Computed values

| Formula | Symmetry | Method | Result |
|---|---|---|---|
| Li3UO4 | I4/mmm | r²SCAN+U | electrons per atom (filled shells, U 6d) 1.7; band centre from the valence band top (filled shells, U 6d) -4.44 eV; electrons per atom (filled shells, U 5f) 2.6; band centre from the valence band top (filled shells, U 5f) -1.69 eV; electrons per atom (filled shells, O 2p) 4.8; band centre from the valence band top (filled shells, O 2p) -3.28 eV |
| Y3PdAu2In3 | P-62m | r2SCAN | field gradient Vzz (In) -3.21 ×10²¹ V/m²; field gradient's asymmetry (In) 0.25; quadrupole coupling size (In) 59.8 MHz; highest NQR line (In) 9.92 MHz |
| C6H5IO | P21/c | r²SCAN+rVV10 | mean electron effective mass 1.20 m_e |
| C12H14N4NiO6 | P-1 | r²SCAN+rVV10 | elastic constant (C45) -8.0 GPa; elastic constant (C46) -5.8 GPa; elastic constant (C56) 8.4 GPa |